Calculated properties

crystal & space group & case & theory & ΔE$_{f}$ [eV atom⁻¹] & experiment \\
\hline
CuZrNS & R-3m, rhombohedral & - & HSEsol & -1.31 & - \\
Ca10(O2)(PO4)6 & P-6 & no spin & r2SCAN & -3.08 & - \\
Sr$_{3}$La$_{5}$Mn$_{4}$Ta$_{4}$O$_{24}$ & P1, triclinic & - & r2SCAN & -3.17 & - \\
Ti$_{5}$Ru$_{8}$Sn$_{3}$ & Pm-3m, cubic & - & r²SCAN+rVV10 & -0.71 & - \\
Zn$_{16}$Sn$_{15}$O$_{45}$(SeO$_{3}$) & R3, rhombohedral & - & r²SCANh & -1.69 & - \\
LuHf$_{2}$Pt$_{3}$Sn$_{2}$Bi & C222$_{1}$, orthorhombic & - & r2SCAN & -1.07 & - \\
Sr$_{7}$CuPd$_{8}$F$_{48}$ & P-1, triclinic & - & HSE06 & -2.30 & - \\
Ba3AlO5 & I4/mcm & - & r2SCAN & -2.84 & - \\
WO3 & I-42d & - & HSE06 & -2.10 & WO3 (P21/c): formation enthalpy = -196.3 kcal/mol \\
LiBa$_{2}$Sr$_{4}$CuZnSc$_{4}$O$_{10}$Te$_{4}$ & C222, orthorhombic & - & r2SCAN & -2.75 & - \\
PbO & P4/n, tetragonal & - & HSE06+D3 & -1.02 & PbO (phase not stated): formation enthalpy = -217.86 kJ/mol (298 K) \\
TaMnGa$_{4}$Al$_{2}$ & P4/mmm, tetragonal & - & r2SCAN & -0.15 & - \\
Sc3ThZrCN4 & C2/m & - & r2SCAN & -1.75 & - \\
La$_{4}$Sb$_{5}$ & P-43m, cubic & without spin polarization & r2SCAN & -1.07 & - \\
Ti$_{10}$O$_{13}$ & C2/m, monoclinic & - & r²SCAN+U & -2.93 & - \\
K$_{2}$Cd$_{3}$Te$_{4}$ & Pnma, orthorhombic & - & r²SCAN+rVV10 & -0.80 & - \\